Simulation summary

[HSE06 on r²SCAN+rVV10 geometries] rutile TiO2 with 2 Ti replaced by Ge in a supercell of 8 formula units, disorder modeled by one quasirandom supercell at zero stress (remark: not checked against measurements): energy above the phase-separated mixture of 0.75 rutile TiO2 and 0.25 rutile GeO2 = 63.3 meV per formula unit